Compound	System	Theory	Remark	Result
(110) NiAl with 9.7 F nm⁻² on its terrace	etch step *NiF + *F → NiF2(g) (the Ni is an adatom, and takes F from the terrace), periodic surface cell, 0.92 nm² in area	RPBE//r²SCAN+rVV10	not checked against measurements; other bonds change too; the open-shell product is less sure	reaction energy with the separated products as the final state 1.98 eV; product desorption energy from the most stable adsorption geometry found 2.07 eV
Cl-passivated Si(100)-2×1 with each dimer atom bonded to one Cl	reaction AsH3 → AsH2* + H* (opening one of the surface's Si-Si bonds), 1.18 nm² of surface per supercell	rev-vdW-DF2//r²SCAN+rVV10	not checked against measurements	reaction energy to the adsorbed products, relative to the separated reactants 0.32 eV
HfO$_{2}$($\bar{1}$11) (monoclinic, chlorinated surface, 9.2 Cl/nm²)	ligand transfer Cl* + CH3COOH → CH3COO* + HCl, which hands CH3COO to a top Hf atom (originally bonded to 4 O and 3 Cl), periodic surface cell, 1.31 nm² in area	RPBE//r²SCAN+rVV10	not checked against measurements; a far lower form of the product probably exists; includes the strain of a crowded layer; the product has a lower form	net reaction energy including product desorption, relative to the separated reactants 0.57 eV; ΔE$_{des}$ of the gaseous product 0.02 eV
bare TiN(100)	reaction Ru(C6H6)(chd) → Ru(chd)* + C6H6* (Ru(C6H6)(chd) = (benzene)(1,3-cyclohexadiene)ruthenium) at a full inhibitor layer of bis(dimethylamino)dimethylsilane (bound by SiMe2(NMe2)2 → SiC4H12N* + C2H6N*; 1.1 per nm²), 1.78 nm² cell	optB88-vdW//r²SCAN+rVV10	not checked against measurements; its electronic state is in doubt	reaction energy to the adsorbed products, relative to the separated reactants -0.45 eV
amorphous-phase TiSi$_{2}$O$_{6}$	reaction Ti-O + H2O → Ti-OH + H-O of one molecule with one Ti-O bond, one typical bond, r(Ti–O) = 1.81 Å, CN(attacked Ti) = 4 O, CN(leaving O) = 1 Si + 1 Ti, θ at O = 155° relative to the bond	PBE0-D3(BJ) on r²SCAN+rVV10 geometries	the same calculation in r2SCAN+rVV10 missed its lab check on reaction energies; a learned potential made the glass; the search is unsure in glasses with a metal; the attacked bond doesn't fully break	Δ$_{r}$E relative to the infinitely separated molecule and glass, negative if exoergic 0.17 eV
the reaction CH3CHCH* → CH2CHCH* + H* on Hf/N-terminated HfN(100)	-	RPBE//rev-vdW-DF2	not checked against measurements; the program warned about an electronic state	reaction energy for separately adsorbed reactants and products -0.04 eV
otherwise H-covered 4H-SiC(0001) with bilayer steps	reaction BH3(g) → BH2* + H* (dissociative adsorption; BH2 goes to the C atom and H to the Si atom) at an atom of a step's edge and a top atom bonded to it (bare C and bare Si), 2.62 nm² cell	r²SCAN+rVV10	not checked against measurements	overall reaction energy, from the separated reactants to the product -3.23 eV
NH* → H* + N* on Si-terminated TiSi$_{2}$(111) in the C54 structure	-	r²SCAN+rVV10//rev-vdW-DF2	not checked against measurements	reaction energy for separately adsorbed reactants and products -0.13 eV